First-principles data

2H-LiNbS2 (10-10) surface [#194], t_film = 5.8 Å
functional: HSE06@PBE
remark: doubtful: the step to a band edge, which was taken from another method's bands, may not hold here
calculated lowest direct bandgap: 0.762 eV

beta-silicon nitride (0001) surface [#176], t_film = 4.4 Å
functional: LDA
calculated lowest direct bandgap: 1.276 eV
measured: bulk Si3N4 (c (cubic), Fd-3m): band gap = 4.8 eV

SnSb2Te4 [#166], isolated sheet, 2 layers thick
functional: HSE
calculated lowest direct bandgap: 0.545 eV

BaTlSiH (11-20) surface [#156], t_film = 11.3 Å
functional: HSE06@PBE
calculated lowest direct bandgap: 1.050 eV

In3GaN4 [Cm], (010) surface, 8.6 Å film
functional: WC
calculated lowest direct bandgap: 0.573 eV

4H-silicon carbide (10-10) surface, film thickness: 10.7 Å, termination: H
functional: HSE
calculated lowest direct bandgap: 3.572 eV
measured: bulk SiC (3C, F-43m): smallest direct gap = 6.0 eV (298 K)

YScN2 (010) surface [#12], t_film = 5.0 Å
functional: HSEsol
remark: doubtful: the step to a band edge, which was taken from another method's bands, may not hold here
calculated lowest direct bandgap: 1.099 eV

thortveitite-type Cd2As2O7 [C2/m], (110) surface, 5.5 Å film
functional: HSE06@PBE
calculated lowest direct bandgap: 3.991 eV